DFT results

Q: What does PBEsol give for a (110) slab of chalcopyrite In0.5Ga0.5As (6.2 Å thin film)?
A: The surface energy is 0.65 J/m².

Task: estimate the HSE06 result for B substituting for Si in Ba2SiO4 [P21/m] (1 in 8).
Answer: lattice parameter a 5.813 angstrom, b-axis lattice constant 5.730 angstrom, cell length c 7.737 angstrom, mean dopant–neighbour distance over the 4 closest atoms 1.483 angstrom and ΔV_atom/V_atom -1.135 %

Task: estimate the HSE06 result for a P substitutional on As in B3As2Sb [I-4m2] (1 out of 10).
Answer: calculated maximum bandgap in the neighbourhood of the Fermi energy 1.430 eV and calculated energy gap between occupied and unoccupied states 1.430 eV

Task: estimate the r²SCAN result for Y substituting for Hf in Hf2S [P63/mmc] (1 in 16).
Answer: lattice parameter a 3.401 angstrom, cell length c 11.82 angstrom, mean dopant–neighbour distance over the 3 closest atoms 2.716 angstrom and ΔV_atom/V_atom 1.883 %

Task: estimate the r²SCAN result for In4NAs2Sb [R3m].
Answer: lattice parameter a 4.195 angstrom and cell length c 41.84 angstrom

Task: estimate the WC result for the (100) surface of GaAl4PSb4 [Imm2] (6.4 Å film).
Answer: E_vac − E_CBM 4.78 eV

Q: What does HSE06 give for a (110) slab of PtAgCu2 [P4/mmm] (3.9 Å thin film)?
A: The calculated bandgap is 0.00 eV.

Q: What does HSE06 give for a vanadium substitutional on Ti in ordered SrHf0.5Ti0.5O3 [C2/m] (1 out of 4)?
A: The lattice parameter a is 9.735 angstrom, the b-axis lattice constant is 5.648 angstrom, the cell length c is 5.668 angstrom, the mean dopant–neighbour distance over the 6 closest atoms is 1.936 angstrom and the ΔV_atom/V_atom is -0.435 %.